Computed values

r2SCAN gives Ti8CN4 [P-4m2] a magnetic moment of 0.00 μB per atom.
r²SCAN+U gives Ca3MnO4 [C2/m] a formation energy of -2.94 eV per atom.
r2SCAN predicts that Na3AgO2 [Ibam] has a bulk modulus of 58 GPa.
r2SCAN predicts that the (110) surface of YNi4Ge2 [P42/mnm] (no spin) has a surface energy of 1.77 J/m².
HSE06 predicts that Fe11O12 [P-1] has a largest atomic moment of 3.74 μB, a magnetisation of 0.30 T and a lead of parallel spins over the best other order of -38 meV per magnetic atom.
r²SCAN, against HSE06's band edges predicts that interstitial Li in Pb5Zr2Ti3O15 [Pmm2] has a defect's donor level, below the conduction-band bottom of 0.32 eV and a defect's deepest level, from the nearer band edge of 0.32 eV.
PBEsol predicts that MgHf3N4 [Pm-3m] has a magnetic moment of 0.00 μB per atom.
LDA gives MoRu3 [P-6m2] a formation energy of 0.04 eV per atom.
r²SCAN+U gives the Ba2V3O9(001) surface [P2_1] an adsorption energy of H on an anion of -0.68 eV.
r²SCANh gives AgCuHgSnTe4 [I-4] a theoretical band gap of 0.31 eV.
r²SCAN+U predicts that Cr2V4O13 [P21/c] has a formation energy of -2.36 eV per atom.
r2SCAN gives Nd5Si3N [P6_3/mcm] (remark: 4f moments left out) a magnetic moment of 0.00 μB per atom.